AlIn4GaTe3Se3, isolated sheet by GGA-PBE => harmonic mean of the directional hole effective masses 2.682 m0